First-principles data

RPBE//r²SCAN+rVV10 gives tris(acetylacetonato)rhodium adsorbed on bare TiN(100) (1.78 nm² cell) (remark: not checked against measurements; crowded by its periodic images; the adsorbed molecule has a nearly broken bond) an adsorption energy for molecular (undissociated) adsorption, negative if favorable of -0.20 eV.

r²SCAN+rVV10 gives tricarbonyl(trimethylenemethane)ruthenium adsorbed on a full inhibitor layer of 1,2-ethanedithiol (bound by ethanedithiol + NH2* → C2H5S2* + NH3; 3.4 per nm²), less one molecule per cell, on a-Si<sub>3</sub>N<sub>4</sub> with 4.3 NH<sub>2</sub>/nm² and 4.3 NH/nm² (1.16 nm² supercell) (remark: not checked against measurements; one patch of a glass that a learned potential made; the reference layer relaxed to a lower form; the slab has a lower form) an adsorption energy for molecular (undissociated) adsorption, negative if favorable of -0.77 eV.

ωB97M-V//r²SCAN+rVV10 predicts that tetrakis(dimethylamido)zirconium adsorbed on a full inhibitor layer of acetic acid (bound by AcOH + OH* → C2H3O2* + H2O; 4.5 per nm²) on hydroxylated monoclinic ZrO<sub>2</sub> (-111) surface with a bridging OH density of 4.5 nm⁻² (1.33 nm² supercell) (remark: not checked against measurements) has an adsorption energy for molecular (undissociated) adsorption, negative if favorable of -1.14 eV.

r²SCAN+rVV10 predicts that MoOCl4 adsorbed on (2×1)-reconstructed Si(100) with each dimer capped by one OH and one H (OH groups all on the same side of the row) (1.18 nm² supercell) (remark: not checked against measurements; an electron probably moves on adsorption) has an adsorption energy for molecular (undissociated) adsorption, negative if favorable of -1.31 eV.

r²SCAN+rVV10 gives (tert-butylimido)tris(dimethylamido)tantalum adsorbed on a full inhibitor layer of butanethiol (bound by BuSH → C4H9S* + ½ H2; 5.7 per nm²), less one molecule per cell, on bare Ru(0001) surface (1.57 nm² supercell) (remark: not checked against measurements) an adsorption energy for molecular (undissociated) adsorption, negative if favorable of -0.78 eV.

ωB97M-V//r²SCAN+rVV10 gives H2 adsorbed on a full inhibitor layer of acetic acid (bound by AcOH + OH* → C2H3O2* + H2O; 4.1 per nm²) on amorphous MoO<sub>3</sub> slab with a surface OH density of 4.1 per nm², modeling the native oxide on molybdenum (1.46 nm² supercell) (remark: r2SCAN+rVV10 missed its lab check on layers' densities and losses; one patch of a glass that a learned potential made; the reference surface relaxed to a lower form) an adsorption energy for molecular (undissociated) adsorption, negative if favorable of -0.07 eV.

r²SCAN+rVV10 predicts that diethylzinc adsorbed on a full inhibitor layer of butanethiol (bound by BuSH → C4H9S* + ½ H2; 5.9 per nm²), less one molecule per cell, on bare Mo(110) surface (1.54 nm² supercell) (remark: not checked against measurements) has an adsorption energy for molecular (undissociated) adsorption, negative if favorable of -0.37 eV.

rev-vdW-DF2//r²SCAN+rVV10 gives tricarbonyl(trimethylenemethane)ruthenium adsorbed on bare amorphous Al<sub>2</sub>O<sub>3</sub> substrate (1.11 nm² supercell) (remark: this method missed its lab check on desorption; one patch of a glass that a learned potential made; the adsorbed molecule has a nearly broken bond) an adsorption energy for molecular (undissociated) adsorption, negative if favorable of -1.17 eV.

optB88-vdW//r²SCAN+rVV10 gives HfCl4 adsorbed on a full inhibitor layer of p-toluidine (bound by toluidine → C7H8N* + ½ H2; 4.0 per nm²), less one molecule per cell, on bare Cu(111) surface (1.48 nm² supercell) (remark: not checked against measurements; it binds more strongly between the inhibitors) an adsorption energy for molecular (undissociated) adsorption, negative if favorable of -0.64 eV.

rev-vdW-DF2//r²SCAN+rVV10 gives H2 adsorbed on methylated amorphous SiO2 (a model of SiOCH), with 2.8 Si-CH3 and 1.4 OH per nm², carrying the product of Mo(CO)6 → Mo(CO)5* + CO (1.45 nm² supercell) (remark: not checked against measurements; one patch of a glass that a learned potential made; the slab may have a lower form) an adsorption energy for molecular (undissociated) adsorption, negative if favorable of -0.10 eV.

rev-vdW-DF2//r²SCAN+rVV10 gives dichlorodimethylsilane adsorbed on amorphous HfO<sub>2</sub> surface bearing 6.7 OH groups per nm² (1.19 nm² supercell) (remark: not checked against measurements; includes a rearrangement of the surface; one patch of a glass that a learned potential made; the adsorbed molecule has a nearly broken bond) an adsorption energy for molecular (undissociated) adsorption, negative if favorable of -0.64 eV.

r²SCAN+rVV10 gives tetrakis(ethylmethylamido)hafnium adsorbed on a full inhibitor layer of butanethiol (bound by BuSH → C4H9S* + ½ H2; 6.1 per nm²), less one molecule per cell, on bare W(110) surface (1.48 nm² supercell) (remark: not checked against measurements; the reference layer relaxed to a lower form) an adsorption energy for molecular (undissociated) adsorption, negative if favorable of -0.72 eV.